DFT results

We ran r2SCAN meta-GGA on Ca2Cu4Ga5 (Immm, #71) and found that its ε″ (interband, 0.5 eV) is 62, its ε″ (interband, 0.75 eV) is 55, its ε″ (interband, 1 eV) is 45, its ε″ (interband, 1.25 eV) is 34, its ε″ (interband, 1.5 eV) is 23 and its ε″ (interband, 2 eV) is 18. We ran r2SCAN meta-GGA on Mg14ZnBi (Amm2) and found that its ε″ (interband, 3 eV) is 4.0 and its ε″ (interband, 5 eV) is 0.90. When CaLaY2Te4 (P2/m, #10) is calculated with r2SCAN+rVV10, the ε″ (interband, 3 eV) is 2.1 and the ε″ (interband, 5 eV) is 10. We ran r2SCAN meta-GGA on Sc2AuGe2 (P4/mbm, #127) and found that its ε″ (interband, 0.5 eV) is 23, its ε″ (interband, 0.75 eV) is 26, its ε″ (interband, 1 eV) is 22, its ε″ (interband, 1.25 eV) is 23, its ε″ (interband, 1.5 eV) is 20 and its ε″ (interband, 2 eV) is 21. We ran r2SCAN meta-GGA on CaLa2Pt4Ga3 (P-4m2, #115) and found that its ε″ (interband, 3 eV) is 9.6 and its ε″ (interband, 5 eV) is 7.6. We ran r2SCAN meta-GGA on VPd4Al (P4/mmm, #123) and found that its ε″ (interband, 3 eV) is 13 and its ε″ (interband, 5 eV) is 5.6. We ran r2SCAN meta-GGA on Sr3Mg2Au3In (Amm2, #38) and found that its ε″ (interband, 3 eV) is 5.7 and its ε″ (interband, 5 eV) is 4.6. When BaPdPtAs2 (I4/mmm, #139) is calculated with r2SCAN meta-GGA, the ε″ (interband, 3 eV) is 8.7 and the ε″ (interband, 5 eV) is 7.2. When Ir2Zn5Ga (Immm, #71) is calculated with r2SCAN meta-GGA, the ε″ (interband, 0.5 eV) is 31, the ε″ (interband, 0.75 eV) is 29, the ε″ (interband, 1 eV) is 26, the ε″ (interband, 1.25 eV) is 30, the ε″ (interband, 1.5 eV) is 23 and the ε″ (interband, 2 eV) is 14. We ran r2SCAN meta-GGA on Y4AlN3 (P6_3/mmc, #194) and found that its ε″ (interband, 3 eV) is 5.7 and its ε″ (interband, 5 eV) is 5.2. When GaHf4S8 (R-3m, #166) is calculated with r2SCAN meta-GGA, the ε″ (interband, 0.5 eV) is 2.7, the ε″ (interband, 0.75 eV) is 0.40, the ε″ (interband, 1 eV) is 0.10, the ε″ (interband, 1.25 eV) is 0.30, the ε″ (interband, 1.5 eV) is 0.55 and the ε″ (interband, 2 eV) is 1.1. When Ca2Pd12Si7 (P-3) is calculated with r2SCAN meta-GGA, the ε″ (interband, 3 eV) is 11 and the ε″ (interband, 5 eV) is 6.8.